Computed values

Within PBEsol, with the gap widened to HSE06's, 1T-PtS<sub>2</sub> is found to have a high-frequency dielectric constant with the band gap corrected to the HSE06 value of 17.6 and a static dielectric constant ε<sub>0</sub> with a scissor correction to the HSE06 gap of 19.0.